| crystal | space group | system | functional | result |
|---|---|---|---|---|
| Ac2MgSnO6 | P2_1/c, #14 | temperature: 300 | r²SCAN | lattice thermal conductivity along the most conductive direction at room temperature (BTE, r2SCAN) 3.96 W/mK; minimum over directions of the lattice thermal conductivity κ_l at room temperature from r2SCAN Boltzmann transport 3.10 W/mK; max/min LTC anisotropy at room temperature (DFT-r2SCAN + BTE) 1.28; r2SCAN-BTE orientationally averaged lattice thermal conductivity at room temperature in the isotopically pure limit 3.59 W/mK; mean fractional phonon linewidth ⟨Γ/ω⟩ at room temperature from r²SCAN 3.0 %; proportion of κ_L due to wave-like phonon tunnelling at room temperature (Boltzmann equation, r2SCAN) 11 % |
| Sr2ZnTeO6 | Fm-3m, #225 | - | a calculation of effective masses (r²SCAN on HSE06's structure, without spin-orbit coupling) | ⟨m_h*⟩ 2.06 m0; electron DOS mass 0.27 m0; effective electron mass m_n* in the direction of lowest mass 0.28 m0; electron effective mass in the heaviest direction 0.28 m0; splitting between the lowest and next conduction bands at the conduction band minimum 3.85 eV; valence-band DOS effective mass 5.73 m0 |